Simulation summary

K3Na6AsP2 (Immm) was studied in LDA (VWN) (remark: doubtful: it includes the strain energy of another functional's geometry), where its E_mix (ref. KNa2P and KNa2As, both Fm-3m) equals 1.134 meV/atom.